Calculated properties

Compound, Symmetry, Case, Functional, Remark, Result
Cd3SSe2, Cc, "(010) surface, 6.4 Å film", PBEsol, -, surface energy per unit area 0.4 J m-2
Nb4InGaC2, P-6m2, "neutral In vacancy, 32-atom cell, from the pure elements", rev-vdW-DF2, doubtful: it includes the strain energy of another functional's geometry, formation energy 2.2 eV